DFT results

Compound, Symmetry, Method, MLIP-relaxed energy of the most stable alternative polymorph from a structure search relative to the MLIP-relaxed crystal [meV/atom]
CsLuHf₂O₆, "P3̄1m, no. 162", a learned potential, -16